Simulation summary

| Formula | Space group | System | Functional | Remark | Isotropic ¹⁰¹Ru hyperfine coupling a [MHz] | Axial ¹⁰¹Ru hyperfine coupling b (A∥ = a + 2b) [MHz] |
|---|---|---|---|---|---|---|
| wurtzite ZnO | P63mc | Ru on Zn's site, charge +3, spin 1/2, about Cs symmetry, nucleus: Ru with 5 O at 1.77 to 2.08 Å, part of the defect and with the most spin | PBEsol on HSE06 geometries | transition-metal guests' couplings missed their lab check; the orbital term is left out, and may be large | 42.8 | 29.2 |
| monoclinic HfO<sub>2</sub> | - | Ru interstitial defect (Ru<sub>i</sub>), charge +3, spin 1/2, about Ci symmetry, nucleus: Ru with 6 O at 1.98 to 2.18 Å and 2 Hf at 2.58 Å, part of the defect and with the most spin | PBEsol on HSE06 geometries | transition-metal guests' couplings missed their lab check; the orbital term is left out, and may be large | 53.2 | 32.9 |
| c-In<sub>2</sub>O<sub>3</sub> | - | In-site Ru (Ru<sub>In</sub>), charge +2, spin 3/2, on the In site with 6 O at a mean 2.18 Å, about S6 symmetry, nucleus: Ru with 6 O at 1.96 to 1.97 Å, part of the defect and with the most spin | HSE06 hybrid DFT | transition-metal guests' couplings missed their lab check; the orbital term is left out, and may be large | 65.5 | -1.39 |
| diamond cubic Si | Fd-3m | Ru interstitial defect (Ru<sub>i</sub>), charge 0, spin 1, about Td symmetry, nucleus: Ru with 10 Si at 2.43 to 2.74 Å, part of the defect and with the most spin | HSE06 hybrid DFT | transition-metal guests' couplings missed their lab check; the orbital term is left out, and may be large | 53.7 | 0.00 |